Calculations on the aqueous cleavage of the Sc-N bond of ScF2(H2O)-NHSc(OH)2(H2O) (a cluster model of ScN) by HF2⁻ (3 further explicit waters, etchant at 1 mol/L, a path on which the metal first binds the new group) with LC-ωPBE-D3(BJ)/SMD//B3LYP-D4 (remark: this method missed its lab check; the metal has fewer neighbors than in many solids, so may react far more easily than its film; the metal may hold too few waters; ωB97M-V's barriers on metals are below measured ones; forms with a further bridge, which can be much lower, were left out) yield a Gibbs energy barrier at 25 °C (largest rise from the reactants or any minimum reached first) of 43.6 kJ/mol and a log10 of the Eyring rate per bond in s⁻¹ (25 °C, 1 mol/L of etchant) of 5.2.

Calculations on the aqueous cleavage of the Si-O bond of Si(OSiH3)2(O⁻)-OSiH3 (a cluster model of SiO2 in an alkali) by water (3 further explicit waters, in pure water, associative path) with LC-ωPBE-D3(BJ)/SMD//B3LYP-D4 (remark: this method missed its lab check) yield a Gibbs energy barrier at 25 °C (largest rise from the reactants or any minimum reached first) of 74.7 kJ/mol and a log10 of the Eyring rate per bond in s⁻¹ (25 °C, in pure water) of -0.3.

With PBE0-D3(BJ)/SMD//B3LYP-D4, we obtain for the aqueous-phase reaction of HF with SiH2(SiH3)-SiH3 (Si cluster model) that breaks the Si-Si bond (1 further explicit water, etchant at 1 mol/L, associative path) (remark: this method missed its lab check) a Gibbs energy barrier at 25 °C (largest rise from the reactants or any minimum reached first) of 155.2 kJ/mol and a log10 of the Eyring rate per bond in s⁻¹ (25 °C, 1 mol/L of etchant) of -14.4.

Calculations on the reaction of H3O⁺(aq) with the ZrO2 model cluster Zr(OH)3-OZr(OH)3 that hydrolyzes the Zr–O bond (2 further explicit waters, etchant at 1 mol/L, hydrolysis) with ωB97M-V/C-PCM//B3LYP-D4 (remark: this method missed its lab check; the metal has fewer neighbors than in many solids, so may react far more easily than its film; the metal may hold too few waters; ωB97M-V's barriers on metals are below measured ones; forms with a further bridge, which can be much lower, were left out) yield a Gibbs energy barrier at 25 °C (largest rise from the reactants or any minimum reached first) of 59.9 kJ/mol and a log10 of the Eyring rate per bond in s⁻¹ (25 °C, 1 mol/L of etchant) of 2.3.

With PBE0-D3(BJ)/SMD//B3LYP-D4, we obtain for the aqueous cleavage of the Si-O bond of Si(OH)3-OPO(OH)2 (a cluster model of phosphosilicate glass) by HF with H3PO4 (3 further explicit waters, etchant at 1 mol/L, its parts already together, an alternative to the lowest path found, associative path) (remark: this method missed its lab check) a Gibbs energy barrier at 25 °C (largest rise from the reactants or any minimum reached first) of 47.4 kJ/mol.

With PBE0-D3(BJ)/SMD//B3LYP-D4, we obtain for Si–C bond cleavage by HF in the low-k organosilicate cluster model Si(OH)3-CH3 in aqueous solution (2 further explicit waters, etchant at 1 mol/L, a second alternative to the lowest path found, dissociative path) (remark: this method missed its lab check; rough, as a constrained structure stands in for a saddle) a Gibbs energy barrier at 25 °C (largest rise from the reactants or any minimum reached first) of 177.4 kJ/mol.

Calculations on the aqueous cleavage of the Si-O bond of Si-OH at a corner of the cube Si8O12, whose other corners bear H (a cluster model of SiO2) by water (3 further explicit waters, in pure water, an alternative to the lowest path found, associative path) with r2SCAN-D4/SMD//B3LYP-D4 (remark: this method missed its lab check) yield a Gibbs energy barrier at 25 °C (largest rise from the reactants or any minimum reached first) of 82.6 kJ/mol.

With LC-ωPBE-D3(BJ)/SMD//B3LYP-D4, we obtain for the aqueous cleavage of the Si-Ge bond of Si(GeH3)(OH)2-GeH3 (a cluster model of SiGe) by water (2 further explicit waters, in pure water, associative path) (remark: this method missed its lab check; ωB97M-V's barriers for Ge and SiGe are far above those from measured etch rates) a Gibbs energy barrier at 25 °C (largest rise from the reactants or any minimum reached first) of 90.9 kJ/mol and a log10 of the Eyring rate per bond in s⁻¹ (25 °C, in pure water) of -3.1.

Calculations on the acidic hydrolysis of Si(OH)3-F with H3O⁺ in aqueous solution (Si–F bond scission) (2 further explicit waters, etchant at 1 mol/L, associative path) with PBE0-D3(BJ)/SMD//B3LYP-D4 (remark: this method missed its lab check; probably too high, as the hydronium must stay beside the bond) yield a Gibbs energy barrier at 25 °C (largest rise from the reactants or any minimum reached first) of 88.6 kJ/mol and a log10 of the Eyring rate per bond in s⁻¹ (25 °C, 1 mol/L of etchant) of -2.7.

With r2SCAN-D4/SMD//B3LYP-D4, we obtain for Si–N bond cleavage in SiF3-N(CH3)SiH3 (a cluster model of SiCN) by HF in aqueous solution (3 further explicit waters, etchant at 1 mol/L, associative path) (remark: this method missed its lab check; ωB97M-V's Si-N barriers are far below those from measured etch rates) a Gibbs energy barrier at 25 °C (largest rise from the reactants or any minimum reached first) of 42.9 kJ/mol and a log10 of the Eyring rate per bond in s⁻¹ (25 °C, 1 mol/L of etchant) of 5.3.

Calculations on the Si(NH2)2(OH)-NH2 + N(CH3)4⁺/OH⁻ reaction in water (Si–N cleavage, silicon nitride cluster model) (3 further explicit waters, etchant at 1 mol/L, its parts already together, an alternative to the lowest path found, direct path with no adduct) with ωB97M-V/SMD//B3LYP-D4 (remark: this method missed its lab check; ωB97M-V's Si-N barriers are far below those from measured etch rates) yield a Gibbs energy barrier at 25 °C (largest rise from the reactants or any minimum reached first) of 75.2 kJ/mol.

Calculations on the aqueous oxidation of the Si-H bond of SiH2(GeH3)-H (a cluster model of SiGe) by H2O2 with HF (3 further explicit waters, etchant at 1 mol/L, its parts already together, an alternative to the lowest path found, one-step oxidation) with r2SCAN-D4/SMD//B3LYP-D4 (remark: this method missed its lab check) yield a Gibbs energy barrier at 25 °C (largest rise from the reactants or any minimum reached first) of 101.8 kJ/mol.

Calculations on the aqueous-phase reaction of H3PO4, aided by H3O⁺, with the silicon nitride model compound Si(NH2)F2-NHSiH3 to break the Si–N bond (3 further explicit waters, etchant at 1 mol/L, its parts already together, an alternative to the lowest path found, associative path) with PBE0-D3(BJ)/SMD//B3LYP-D4 (remark: this method missed its lab check; ωB97M-V's Si-N barriers are far below those from measured etch rates) yield a Gibbs energy barrier at 25 °C (largest rise from the reactants or any minimum reached first) of 51.3 kJ/mol.

With ωB97M-V/C-PCM//B3LYP-D4, we obtain for the Si–O cleavage reaction Si(OSiH3)(CH3)2–OSiH3 + HF + HCl in water (cluster model of low-k OSG) (3 further explicit waters, etchant at 1 mol/L, its parts already together, associative path) (remark: this method missed its lab check) a Gibbs energy barrier at 25 °C (largest rise from the reactants or any minimum reached first) of 81.8 kJ/mol and a log10 of the Eyring rate per bond in s⁻¹ (25 °C, 1 mol/L of preassociated etchant) of -1.5.

Calculations on the aqueous cleavage of the In-As bond of In(OH)2(H2O)-AsH2 (a cluster model of InAs) by acid hydrolysis with H3O⁺ (1 further explicit water, etchant at 1 mol/L, hydrolysis) with ωB97M-V/SMD//B3LYP-D4 (remark: this method missed its lab check; the metal has fewer neighbors than in many solids, so may react far more easily than its film; the metal may hold too few waters; with so few waters the barrier may be far off; ωB97M-V's barriers on metals are below measured ones) yield a Gibbs energy barrier at 25 °C (largest rise from the reactants or any minimum reached first) of 115.9 kJ/mol and a log10 of the Eyring rate per bond in s⁻¹ (25 °C, 1 mol/L of etchant) of -7.5.

With r2SCAN-D4/SMD//B3LYP-D4, we obtain for cleavage of the In-O bond of an In(OH)2(H2O)-OZn(OH)(H2O)2 model cluster (oxide of In, Ga, Zn or Sn, e.g. IGZO, ITO) by HF in water (3 further explicit waters, etchant at 1 mol/L, a path on which the metal first binds the new group) (remark: this method missed its lab check; the metal has fewer neighbors than in many solids, so may react far more easily than its film; the metal may hold too few waters; ωB97M-V's barriers on metals are below measured ones; forms with a further bridge, which can be much lower, were left out) a Gibbs energy barrier at 25 °C (largest rise from the reactants or any minimum reached first) of 32.1 kJ/mol and a log10 of the Eyring rate per bond in s⁻¹ (25 °C, 1 mol/L of etchant) of 7.2.

With r2SCAN-D4/SMD//B3LYP-D4, we obtain for Si–N bond cleavage in Si(OH)3-NHSi(CH3)3 (a cluster model of SiCN) by HF together with H3O⁺ in aqueous solution (3 further explicit waters, etchant at 1 mol/L, its parts already together, associative path) (remark: this method missed its lab check; ωB97M-V's Si-N barriers are far below those from measured etch rates) a Gibbs energy barrier at 25 °C (largest rise from the reactants or any minimum reached first) of 28.7 kJ/mol and a log10 of the Eyring rate per bond in s⁻¹ (25 °C, 1 mol/L of preassociated etchant) of 7.8.

With r2SCAN-D4/SMD//B3LYP-D4, we obtain for the aqueous cleavage of the Si-N bond of Si(NH2)2(OH)-NHSiH3 (a cluster model of silicon nitride) by OH⁻ (2 further explicit waters, etchant at 1 mol/L, associative path) (remark: this method missed its lab check; ωB97M-V's Si-N barriers are far below those from measured etch rates) a Gibbs energy barrier at 25 °C (largest rise from the reactants or any minimum reached first) of 61.4 kJ/mol and a log10 of the Eyring rate per bond in s⁻¹ (25 °C, 1 mol/L of etchant) of 2.0.

Calculations on the aqueous oxidation of the Si-B bond of SiH2(OH)-BH3⁻ (a cluster model of boron-doped silicon) by H2O2 with HCl (3 further explicit waters, etchant at 1 mol/L, its parts already together, one-step oxidation) with ωB97M-V/SMD//B3LYP-D4 (remark: this method missed its lab check; another of the molecules may react from a side branch more easily; a lower path may exist) yield a Gibbs energy barrier at 25 °C (largest rise from the reactants or any minimum reached first, even off the path) of 118.3 kJ/mol and a log10 of the Eyring rate per bond in s⁻¹ (25 °C, 1 mol/L of preassociated etchant) of -7.9.

Calculations on Si–N bond rupture upon H3PO4 attack on the silicon nitride model compound SiF3-NHSi(NH2)3 in aqueous media (3 further explicit waters, etchant at 1 mol/L, an alternative to the lowest path found, associative path) with PBE0-D3(BJ)/SMD//B3LYP-D4 (remark: this method missed its lab check; ωB97M-V's Si-N barriers are far below those from measured etch rates) yield a Gibbs energy barrier at 25 °C (largest rise from the reactants or any minimum reached first) of 44.6 kJ/mol.

Calculations on the aqueous cleavage of the Si-C bond of SiF3-CH2Cl (a cluster model of a low-k film, as made or after a plasma) by F⁻ (3 further explicit waters, etchant at 1 mol/L, associative path) with LC-ωPBE-D3(BJ)/SMD//B3LYP-D4 (remark: this method missed its lab check) yield a Gibbs energy barrier at 25 °C (largest rise from the reactants or any minimum reached first) of 117.1 kJ/mol and a log10 of the Eyring rate per bond in s⁻¹ (25 °C, 1 mol/L of etchant) of -7.7.

With LC-ωPBE-D3(BJ)/SMD//B3LYP-D4, we obtain for H2O2/HCl oxidation of the Ge-Ge bond in Ge(GeH3)3-GeH3, a cluster model of germanium, in water (3 further explicit waters, etchant at 1 mol/L, its parts already together, one-step oxidation) (remark: this method missed its lab check; ωB97M-V's barriers for Ge and SiGe are far above those from measured etch rates) a Gibbs energy barrier at 25 °C (largest rise from the reactants or any minimum reached first) of 172.5 kJ/mol and a log10 of the Eyring rate per bond in s⁻¹ (25 °C, 1 mol/L of preassociated etchant) of -17.4.

With PBE0-D3(BJ)/SMD//B3LYP-D4, we obtain for the aqueous cleavage of the Ge-H bond of GeH2(GeH3)-H (a cluster model of germanium) by HF with H3O⁺ (3 further explicit waters, etchant at 1 mol/L, its parts already together, direct path with no adduct) (remark: this method missed its lab check; ωB97M-V's barriers for Ge and SiGe are far above those from measured etch rates) a Gibbs energy barrier at 25 °C (largest rise from the reactants or any minimum reached first) of 130.0 kJ/mol and a log10 of the Eyring rate per bond in s⁻¹ (25 °C, 1 mol/L of preassociated etchant) of -10.0.

Calculations on HF2⁻-induced splitting of TaO(OH)2-OTaO(OH)2 (Ta2O5 model cluster) at its Ta–O bond under aqueous conditions (4 further explicit waters, etchant at 1 mol/L, an alternative to the lowest path found, a path on which the metal first binds the new group) with LC-ωPBE-D3(BJ)/SMD//B3LYP-D4 (remark: this method missed its lab check; rough, as a constrained structure stands in for a saddle; the metal has fewer neighbors than in many solids, so may react far more easily than its film; the metal may hold too few waters; ωB97M-V's barriers on metals are below measured ones; forms with a further bridge, which can be much lower, were left out) yield a Gibbs energy barrier at 25 °C (largest rise from the reactants or any minimum reached first) of 70.0 kJ/mol.

Calculations on the aqueous oxidation of the Si-Sb bond of Si(OH)3-SbH2 (a cluster model of antimony-doped silicon) by peracetic acid (3 further explicit waters, etchant at 1 mol/L, one-step oxidation) with PBE0-D3(BJ)/SMD//B3LYP-D4 (remark: this method missed its lab check) yield a Gibbs energy barrier at 25 °C (largest rise from the reactants or any minimum reached first) of 71.1 kJ/mol and a log10 of the Eyring rate per bond in s⁻¹ (25 °C, 1 mol/L of etchant) of 0.3.

With LC-ωPBE-D3(BJ)/SMD//B3LYP-D4, we obtain for Si–O bond cleavage in Si(OH)2F-OSi(OH)3 (a cluster model of SiO2) by HF in aqueous solution (4 further explicit waters, etchant at 1 mol/L, associative path) (remark: this method missed its lab check) a Gibbs energy barrier at 25 °C (largest rise from the reactants or any minimum reached first) of 47.4 kJ/mol and a log10 of the Eyring rate per bond in s⁻¹ (25 °C, 1 mol/L of etchant) of 4.5.

With ωB97M-V/C-PCM//B3LYP-D4, we obtain for Sn–O bond cleavage in Sn(CH3)(OH)2-OSn(OH)2CH3 (tin-oxo photoresist cluster model) by H3PO4 in aqueous solution (3 further explicit waters, etchant at 1 mol/L, an alternative to the lowest path found, a path on which the metal first binds the new group) (remark: this method missed its lab check; rough, as a constrained structure stands in for a saddle; the metal has fewer neighbors than in many solids, so may react far more easily than its film; the metal may hold too few waters; ωB97M-V's barriers on metals are below measured ones; forms with a further bridge, which can be much lower, were left out) a Gibbs energy barrier at 25 °C (largest rise from the reactants or any minimum reached first) of 27.4 kJ/mol.

With r2SCAN-D4/SMD//B3LYP-D4, we obtain for H2O2/NH3 oxidation of the Ge-Ge bond in GeH2(OH)-GeH3, a cluster model of germanium, in water (3 further explicit waters, etchant at 1 mol/L, its parts already together, one-step oxidation) (remark: this method missed its lab check; ωB97M-V's barriers for Ge and SiGe are far above those from measured etch rates) a Gibbs energy barrier at 25 °C (largest rise from the reactants or any minimum reached first) of 66.1 kJ/mol and a log10 of the Eyring rate per bond in s⁻¹ (25 °C, 1 mol/L of preassociated etchant) of 1.2.

Calculations on Si-Si scission by F⁻(aq) (Si model cluster: Si(OH)3-SiH(SiH3)2) (3 further explicit waters, etchant at 1 mol/L, associative path) with PBE0-D3(BJ)/SMD//B3LYP-D4 (remark: this method missed its lab check) yield a Gibbs energy barrier at 25 °C (largest rise from the reactants or any minimum reached first) of 44.3 kJ/mol and a log10 of the Eyring rate per bond in s⁻¹ (25 °C, 1 mol/L of etchant) of 5.0.

With ωB97M-V/C-PCM//B3LYP-D4, we obtain for the aqueous cleavage of the Sc-O bond of Sc(OH)2(H2O)-OSc(OH)2(H2O) (a cluster model of Sc2O3) by H3PO4 (3 further explicit waters, etchant at 1 mol/L, an alternative to the lowest path found, a path on which the metal first binds the new group) (remark: this method missed its lab check; a structure keeps a stray imaginary mode; the metal has fewer neighbors than in many solids, so may react far more easily than its film; the metal may hold too few waters; ωB97M-V's barriers on metals are below measured ones; forms with a further bridge, which can be much lower, were left out) a Gibbs energy barrier at 25 °C (largest rise from the reactants or any minimum reached first) of 42.3 kJ/mol.

Calculations on the aqueous cleavage of the Ge-Ge bond of GeH3-GeH3 (a cluster model of germanium) by OH⁻ with N(CH3)4⁺ (3 further explicit waters, etchant at 1 mol/L, its parts already together, direct path with no adduct) with ωB97M-V/C-PCM//B3LYP-D4 (remark: this method missed its lab check; a structure keeps a stray imaginary mode; ωB97M-V's barriers for Ge and SiGe are far above those from measured etch rates) yield a Gibbs energy barrier at 25 °C (largest rise from the reactants or any minimum reached first) of 89.5 kJ/mol and a log10 of the Eyring rate per bond in s⁻¹ (25 °C, 1 mol/L of preassociated etchant) of -2.9.

Calculations on the aqueous cleavage of the Ge-Si bond of Ge(SiH3)(OH)2-SiH3 (a cluster model of SiGe) by water (1 further explicit water, in pure water, direct path with no adduct) with ωB97M-V/SMD//B3LYP-D4 (remark: this method missed its lab check; ωB97M-V's barriers for Ge and SiGe are far above those from measured etch rates) yield a Gibbs energy barrier at 25 °C (largest rise from the reactants or any minimum reached first) of 166.2 kJ/mol and a log10 of the Eyring rate per bond in s⁻¹ (25 °C, in pure water) of -16.3.